WMoO₆ (No. 123), under 7.5 GPa | optB88-vdW | cell volume per atom 13.6 Å^3/atom
Ge₆SSe₂Te₃ (No. 12) | LAK (remark: doubtful: it includes the strain energy of another functional's geometry) | ΔHf 0.08 eV/atom
GaAl₂P₃ (No. 156) | GGA-PBE | lowest q = 0 optical phonon frequency ν_opt (minus sign if imaginary) 81.72 1/cm | mean electronic dielectric constant ε∞ 8.926
CoNi₂Pd (No. 156) | EAM (force field) | compression modulus 152 GPa
MoReS₄ (No. 187), under 0.5 GPa | PBE+D3(BJ) | dilatation ΔV/V -0.888 %
MgO (No. 223) | GGA-PBE | lowest q = 0 optical phonon frequency ν_opt (minus sign if imaginary) 191.9 1/cm | mean electronic dielectric constant ε∞ 2.596; vs expt.: MgO (phase not stated): electronic permittivity 2.95 (square of refractive index, labelled sodium D line)
SrFeNO₂ (No. 123) | GGA-PBE | cell volume per atom 11.5 Å^3/atom
K₅TeCl₃ (No. 189) | PET-OMAD-S (machine-learned potential) | C11 14.02 GPa | C12 15.43 GPa | C13 3.37 GPa | C33 15.22 GPa | C44 -0.55 GPa
Al2PAs (P3m1) | GFN1-xTB (tight binding) | G_VRH 32.45 GPa | Young's modulus E in the Hill approximation 84.09 GPa | C11 120.0 GPa | C12 46.74 GPa | C13 38.81 GPa | C33 128.4 GPa
MoAsBr (No. 160), under 0.5 GPa | PBEsol0 | theoretical band gap Eg 1.56 eV
Sc₅Al₂P₇ (No. 12), (010) biaxial strain, ε = +2% | r²SCAN | cell volume per atom 18.8 Å^3/atom
Pt₂Cu₃Al₅ (No. 123) | LDA (remark: doubtful) | electronic density of states near the Fermi level (within about 0.2 eV) 0.298 states/eV per atom
In₄PAs₃ (No. 25) | GFN1-xTB (tight binding) | compression modulus 56 GPa
Ge4SSe3 (Pmm2), at 3 GPa | B3PW91 | theoretical direct band gap 1.514 eV
PtNi₃Al₄ (No. 146), -0.5% strain applied along the [0001] axis | GGA-PBEsol (remark: doubtful) | electronic density of states near the Fermi level (within about 0.2 eV) 0.256 states/eV per atom
In₇Te₁₀ (No. 155), ε_biax = +2.4% in the (112̄0) plane, all other strains zero | HSE06@PBE | theoretical band gap Eg 1.68 eV
CdS (F-43m), on the lattice of CdSe | HSE | theoretical band gap Eg 1.39 eV; vs expt.: unstrained CdS (cubic, F-43m): band gap 2.5 eV (direct)
Ag₂CuNi (No. 123), under 16 GPa | EAM (force field) | cell volume per atom 13.2 Å^3/atom
CaMg₄Y (No. 187), (0001) biaxial strain, ε = -0.8% | GGA-PBEsol | lattice parameter a 6.045 Å | c-axis length 9.866 Å | mass per unit volume 2.406 g/cc | average nearest-neighbor distance 3.157 Å | shortest Y nearest-neighbour distance 3.511 Å | maximum first-shell bond length around yttrium 3.715 Å
In₂Ga₂PSbAs₂ (No. 5), +1% strain applied along the [010] axis | GGA-PBE | maximum first-shell bond length around phosphorus 2.593 Å | average transverse strain -0.317 %
Ge₂In₂Te₅ (No. 164) | rVV10 (remark: doubtful) | electronic density of states near the Fermi level (within about 0.2 eV) 0.205 states/eV per atom
LiFeS₂O₈ (No. 12), under 6 GPa | GGA-PBEsol | lattice parameter a 7.655 Å | lattice parameter b 5.156 Å | c-axis length 6.079 Å | mass per unit volume 3.528 g/cc | average nearest-neighbor distance 1.550 Å | shortest S nearest-neighbour distance 1.433 Å
Cu₂FI (No. 156) | GGA-PBEsol (remark: doubtful) | electronic density of states near the Fermi level (within about 0.2 eV) 0.072 states/eV per atom
antifluorite Mg₂Sn, under 0.5 GPa | GGA-PBE | electronic density of states near the Fermi level (within about 0.2 eV) 0.077 states/eV per atom